With HSE06 (partly with r2SCAN force constants) + T-matrix and Boltzmann transport, we obtain for an Y_C center in C (space group Fd-3m) (q = -1, n_def = 1 × 10²⁰ cm⁻³, no scattering by free carriers) (remark: the same calculation in r2SCAN missed its lab check on dopants that give free carriers; from a small supercell, whose images affect the defect strongly) a phononic thermal conductivity kph at 200 K of 476 W/m-K, a phononic thermal conductivity kph at 400 K of 413 W/m-K and a phononic thermal conductivity kph at 600 K of 388 W/m-K.
With transition-state theory on ωB97M-V//r2SCAN+rVV10, we obtain for the reaction O-H* + Hf(NEtMe)4 → O-Hf(NEtMe)3* + HNEtMe (Hf(NEtMe)4 = tetrakis(ethylmethylamido)hafnium) at a full inhibitor layer of acetylacetone (enol) (bound by Hacac + OH* → C5H7O2* + H2O; 3.3 per nm²) on amorphous HfO2 surface bearing 6.7 OH groups per nm² (in-plane cell area 1.19 nm², pressure of the gas 10 Pa) (remark: not checked against measurements; a surface atom is drawn up, over an unknown barrier; an unconfirmed saddle; one patch of a glass that a learned potential made; with estimated vibrations) a log10(k_−1/s⁻¹) for the reverse step at 250 °C of 4.5 and a log10 of the reaction probability at 250 °C of -21.7.
With a mean-field microkinetic model on r2SCAN+rVV10//rev-vdW-DF2 (worse than guessing on published processes), we obtain for thermal ALD of NiSi2 on Si-terminated NiSi2(111) from Ni(acac)2, then SiHCl3, then H2 (doses: 10 Pa for 2 s then 100 Pa for 10 s then 100 Pa for 10 s, with 5 s purges, acac: acetylacetonate) (remark: this model missed its lab check; the model has no sink for the precursor's carbon, so any that stays limits growth; some by-products' volatility is assumed; saturation is unsure, as dense layers rebuild the surface; no growth of NiSi2, with solid SiO2 favoured; that may be false, as this functional puts deposition too far uphill; not yet steady) a net Ni atom uptake per ALD cycle at 200 °C of 0.00 atoms/nm², a net Si atom uptake per ALD cycle at 200 °C of 0.00 atoms/nm², a net Ni atom uptake per ALD cycle at 300 °C of 0.00 atoms/nm², a net Si atom uptake per ALD cycle at 300 °C of 0.033 atoms/nm², a net Ni atom uptake per ALD cycle at 400 °C of 0.017 atoms/nm² and a net Si atom uptake per ALD cycle at 400 °C of 0.034 atoms/nm².
With LAK on r2SCAN geometries, we obtain for a Zn atom (bonded to 4 O at 1.89 to 2.07 Å) in amorphous oxide with a metal composition of In:Ga:Zn = 4:2:3 (pristine, quenched model 2) (remark: such values missed their lab check; a learned potential made the glass) a ⁶⁷Zn quadrupolar coupling constant C_Q of 25.8 MHz.
With r²SCAN, we obtain for an O atom (bonded to 1 In and 3 Zn; to 1 In and 2 Zn without the defect; 2.84 Å from the defect) at interstitial H (charge -1; as a hydroxyl; nearest metals Zn at 2.5 Å, Zn at 2.6 Å, In at 2.7 Å, Ga at 3.0 Å and Zn at 3.0 Å) in amorphous oxide with a metal composition of In:Ga:Zn = 1:3:6 (remark: not checked against measurements; a learned potential made the glass; it may ionize in a larger cell; metals trap two of the electrons, and in HSE06 such forms are almost never as stable as charge +1; includes a lasting rearrangement of the glass; without the cell's charged background, about 0.2 eV higher per unit of positive charge; with the core hole its sign may differ) an O 1s XPS binding energy shift (initial-state approximation) referenced to the mean of all O sites in the defect-free film of -0.68 eV and an O 1s binding energy shift without final-state effects, relative to the same atom in the absence of the defect of -0.24 eV.
Calculations on a Ge_C center in 3C-SiC (space group F-43m) with r²SCAN (remark: this charge state isn't settled) yield a nearest-neighbour distance dNN of Ge (neighbour: Si), charge +2 of 2.18 Å and a Ge displacement from the ideal lattice site, charge state +2 of 0.03 Å.
With LDA, we obtain for wurtzite AlN with 25% Sc on the cation sublattice ((0001) epitaxial film, +1% biaxial strain, alloy modeled by one Al36Sc12N48 SQS) (remark: the same calculation in HSE06 missed its lab check) a theoretical Eg (counting any defect levels) of 3.16 eV.
Calculations on adsorption system of BH3 on hydroxylated TiO2(001) (anatase), 4.7 terminal OH nm^-2 (molecularly adsorbed at 0.78 per nm²) with rev-vdW-DF2//r2SCAN+rVV10 (remark: not checked against measurements; the real surface's reconstruction is left out; at best metastable, as a reacted form is lower in r2SCAN+rVV10) yield an E(adsorbate/surface) − E(surface) − ½E(B2H6) of -0.14 eV.
Calculations on a near-interface N dangling bond back-bonded to two Si for Si2N2O on Si(001) (0.9 Å into the amorphous Si2N2O from interface 1, total charge 0, reaction: N-H → bare N + H in a nearby bond) with HSE (remark: one path at one site in one model; the bonds that change differ from those named; not checked against measurements) yield an energy of the initial state relative to the neutral passivated site alone of 0.30 eV and an energy of the transition state relative to the neutral passivated site alone of 2.91 eV.
Calculations on N_O in amorphous In-Ga oxide (In:Ga = 3:1) (site: O, original bonds: O–Ga 1.81 Å, O–Ga 1.99 Å, O–In 2.10 Å) with DD-PBE0 (remark: a learned potential made the glass; not checked against measurements, and a related check on crystals missed; a single hole may be bound too weakly; one site in one model) yield a donor level (1+/0) below Ec of 0.21 eV and a donor level (1+/0) above Ev of 2.80 eV.
Calculations on a Cl atom (in CH3Cl2Si; bonded to Si, and to Ni of the surface) of reacted SiMeCl3 (split into CH3Cl2Si (on Ni and Si) and Cl (on Si)) on clean NiSi(010) (Pnma setting, b the shortest axis) (coverage 0.89 × 10¹⁴ cm⁻²) with PBEsol ΔSCF on r2SCAN+rVV10 geometries (remark: not checked against measurements; the thin slab distorts; the surface is metastable, as it has a lower form; other products may be lower) yield a core-level Cl 2p3/2 binding-energy shift (relative to Cl bonded to Si in gaseous SiMeCl3, after adding the adsorbate-free surface's work function) of -2.02 eV.
Calculations on a Zn atom (bonded to 4 O; 3.78 Å from the defect) at interstitial H (charge -1; as H on metal; nearest metals Zn at 1.7 Å, Zn at 1.8 Å, Zn at 2.6 Å, Zn at 3.3 Å and Zn at 3.3 Å) in amorphous gallium zinc oxide with an atomic Ga:Zn ratio of 1:5 with r²SCAN (remark: not checked against measurements; a learned potential made the glass; usually not the lowest form at this charge; without the cell's charged background, about 0.2 eV higher per unit of positive charge; with the core hole its sign may differ) yield a Zn 1s XPS binding energy shift (initial-state approximation) referenced to the mean of all Zn sites in the defect-free film of 0.04 eV and a Zn 1s binding energy shift without final-state effects, relative to the same atom in the absence of the defect of 0.02 eV.
With r²SCAN, we obtain for a nearest-neighbor N_O–Sn_Ga pair in indium gallium zinc oxide InGaZnO4 (space group P2/m) (host with row-type Ga–Zn order, defect in charge state 0 on the O site (neighbors: 2 Ga at 1.88–2.15 Å, 2 Zn at 1.97 Å)) (remark: such values missed their lab check) an initial-state shift in O 1s core-electron binding energy (ΔCEBE) from its perfect-crystal value, for a single atom 2.2 Å from the defect center of -0.21 eV, an initial-state O 1s BE shift vs. the perfect crystal (avg. of 2 atoms, 2.3 Å from defect center) of -0.01 eV, an initial-state shift in O 1s core-electron binding energy (ΔCEBE) from its perfect-crystal value, for a single atom 3.1 Å from the defect center of 0.28 eV, an initial-state O 1s BE shift vs. the perfect crystal (avg. of 2 atoms, 3.4 Å from defect center) of -0.01 eV, an initial-state O 1s BE shift vs. the perfect crystal (avg. of 2 atoms, 3.5 Å from defect center) of -0.05 eV and an initial-state shift in O 1s core-electron binding energy (ΔCEBE) from its perfect-crystal value, for a single atom 3.9 Å from the defect center of 0.03 eV.
With r2SCAN+rVV10, we obtain for wurtzite AlN with O on 12.5% of the anion sites and compensating vacancies on 4.17% of the cation sites (stress-free, Al46N42O6 cell, lowest unconstrained path found for polarization reversal in 48 formula units) (remark: not checked against measurements) an activation barrier for ferroelectric switching of 79.7 meV per formula unit.
With HSE06 on r2SCAN geometries, we obtain for an O atom (bonded to 1 In and 2 Ga; 3.49 Å from the defect) at an O vacancy holding one H (charge +1; as H on metal; the missing O was bonded to 1 In and 2 Ga; nearest metals Ga at 1.8 Å, In at 2.0 Å, Ga at 2.7 Å, Zn at 3.2 Å and In at 3.3 Å) in amorphous oxide with a metal composition of In:Ga:Zn = 2:1:1 (remark: such values missed their lab check; a learned potential made the glass) an oxygen-17 quadrupolar coupling C_Q of 4.82 MHz.
Calculations on the reaction aniline → NHPh* + H* (by N-H scission) on bare tungsten(110) (1.13 nm² surface unit cell) with optB88-vdW//r2SCAN+rVV10 (remark: not checked against measurements) yield a ΔEr for forming the adsorbed products from the non-interacting reactants, with the surface annealed of -3.14 eV.
Calculations on intermetallic LaAl4 (space group I4/mmm) (crystal structure from r2SCAN) with LAK + Boltzmann transport with a constant mean free path (remark: the same calculation in r2SCAN missed its lab check) yield an ordinary low-field Hall coefficient RH for B ∥ a at 295 K (negative for electrons) of 2.13 ×10⁻¹⁰ m³/C, a weak-field ordinary Hall constant at 295 K for a c-axis field (positive if hole-like) of 4.52 ×10⁻¹⁰ m³/C and an orientation-averaged normal Hall coefficient at 295 K (low field, negative for n-type conduction) of 2.93 ×10⁻¹⁰ m³/C.
With scalar-relativistic r2SCAN, we obtain for an isolated pair of neutral H and Cd atoms (lowest electronic state found, relative to the separate atoms) (remark: not checked against measurements) a pair potential V(r) at r = 0.05 Å of 9011.5 eV, a pair potential V(r) at r = 0.07 Å of 5628.7 eV, a pair potential V(r) at r = 0.1 Å of 3274.5 eV, a pair potential V(r) at r = 0.125 Å of 2262.2 eV, a pair potential V(r) at r = 0.15 Å of 1643.7 eV and a pair potential V(r) at r = 0.2 Å of 971.9 eV.
With a collision-limit estimate on CCSD(T)//PBE0-D3(BJ) with Lindemann falloff, we obtain for the gas-phase reaction Rh(MeCp)(chd) → Rh(MeCp) + chd (chd: 1,3-cyclohexadiene) (remark: not checked against measurements; the products need a change of spin) a log10 of the upper limit to the rate constant in s⁻¹ at 300 °C in 100 Pa of N2 of -12.2.
With r2SCAN+rVV10, we obtain for a shorted parallel-plate capacitor made of (0001)-oriented WZ Al0.67Sc0.33N and (111)-oriented, carbon-terminated TiC electrodes (8 cation planes thick, ordered alloy with zigzag chains of the rarer cation, rock-salt TiC strained to fit the film, single domain, planes counted from the interface that the polarization points away from) (remark: not checked against measurements; the electrode is strained by up to 7.1%; an electrode reconstructed; an interface reacted) a LDOS at EF (cation plane 7) of 0.0040 per eV per cation and a LDOS at EF (cation plane 8) of 0.011 per eV per cation.
Calculations on an O atom (bonded to 2 Zr at 2.02 to 2.11 Å and 1 Hf at 2.13 Å; 3.2 Å from the defect's centre; 1.9 Å into the orthorhombic Hf0.5Zr0.5O2 from the interface) at an O vacancy (charge -2; 0.3 Å into the orthorhombic Hf0.5Zr0.5O2 from the interface) in a stack of layer of (100)-oriented o-Hf0.5Zr0.5O2 with an amorphous SiO2 underlayer with PBEsol ΔSCF on HSE06 geometries (remark: atoms' shifts narrowly missed their lab check; one small model of the interface; the alloy is an ordered stand-in) yield an O 1s core-level shift relative to the same atom in the defect-free structure of -0.45 eV, an O 1s core-level shift in the initial-state approximation, with respect to the same atom in the absence of the defect of -0.33 eV and a final-state term of ΔEB(O 1s) relative to the same atom in the defect-free model of -0.12 eV.
Calculations on a Zn atom (neighbours O at 1.91, 1.92, 1.98 and 2.07 Å; nearest metal Zn at 2.98 Å) in amorphous oxide with a metal composition of In:Ga:Zn = 3:1:1 (pristine, quenched model 1) with LAK ΔSCF on r2SCAN geometries (remark: not checked against measurements; a learned potential made the glass) yield a Zn 2p BE shift vs. mean Zn BE of the defect-free film of -0.15 eV.
Calculations on a C atom (bonded to 1 C at 1.67 Å and 4 Si at 1.78 to 1.89 Å; 1.7 Å from the defect's centre; 1.7 Å into the 4H-SiC from the interface at the Si face (0001) of 4H-SiC) at a C dangling bond (backed by three Si, a C adatom over a second-layer C) (charge +1; at the interface at the Si face (0001) of 4H-SiC) in a stack of SiO2/4H-SiC structure (polar faces) after nitridation with r2SCAN ΔSCF on HSE06 geometries (remark: atoms' shifts narrowly missed their lab check; one small model of the interface) yield a C 1s BE shift (reference: mean peak position inside defect-free 4H-SiC) of 0.96 eV.
With rev-vdW-DF2, we obtain for MoCl4* + Zn* → MoCl3* + ZnCl* over Mo(110) at an Zn precoverage of 14.3 per nm² (1.12 nm² surface supercell) (remark: this method missed its lab check on clean surfaces' barriers) an ETS − EIS, with the reactants adsorbed separately as the initial state of 0.51 eV.
Calculations on the gas-phase dissociative electron attachment e⁻ + HONO → N(OH) + O⁻ (parent molecule: nitrous acid) with B2GP-PLYP-D3(BJ)//ωB97X-D3(BJ) (remark: not checked against measurements) yield a thermochemical threshold at 0 K of 3.93 eV.
With ωB97M(2)//PBE0-D3(BJ), we obtain for the gas-phase reaction SiPh(OMe)3 + HF → SiPhF(OMe)2 + MeOH (remark: not checked against measurements) an enthalpy of reaction at 298 K of -36.9 kJ/mol.
Calculations on the appearance of S⁺ from gaseous MoOS under electron impact (co-products: MoO + 2 e⁻) with ωB97M-V//ωB97X-D3(BJ) (remark: not checked against measurements) yield a thermochemical threshold at 0 K of 15.03 eV.
With r²SCAN, we obtain for InP (F-43m) with 6.25% of the In atoms replaced by Sn (1.2×10²¹ cm⁻³) (uncharged dopants in a regular array, lattice held at its r2SCAN+rVV10 size and shape before doping, -43m symmetry at the dopant) (remark: not checked against measurements) an avg. NN bond length at the Sn atom of 2.589 Å, an off-site displacement of the tin atom of 0.00 Å and an avg. NN bond length of the replaced host atom (undoped) of 2.549 Å.
With ωB97M-V//ωB97X-D3(BJ), we obtain for gaseous MoCp⁺ (cation of: (cyclopentadienyl)molybdenum) a spin multiplicity of the lowest electronic state of 3.
Calculations on the gas-phase reaction Hf(CH3O)(MeCp)2(CH3) → Hf(CH3O)(MeCp)2 + CH3 with a collision-limit estimate on r2SCAN-D4//PBE0-D3(BJ) with Lindemann falloff (remark: not checked against measurements) yield a log10 of the upper limit to the rate constant in s⁻¹ at 300 °C in 100 Pa of N2 of -4.2.
Calculations on Pca21-phase Hf0.5Zr0.5O2 doped with 3.12% Al and 3.12% Y (cation-site basis) and containing 1.56% compensating O vacancies (O-site basis) (fully relaxed at zero stress, one Hf15Zr15AlYO63 special quasirandom structure, uniform switching path that exchanges the polar and spacer layers) with GGA-PBEsol (remark: not checked against measurements; another path to the same state is lower) yield an activation barrier for ferroelectric switching of 87.1 meV per formula unit.
Calculations on the gas-phase adduct of BCl3 with CH3CH(CH3)OH preceding protonolysis to BCl2OCH(CH3)2 and HCl (calculated as a singlet) with PBE0-D3(BJ)//ωB97X-D3(BJ) (remark: not checked against measurements) yield a relative enthalpy ΔH at 298 K (isolated reactants taken as zero) of -57.4 kJ/mol.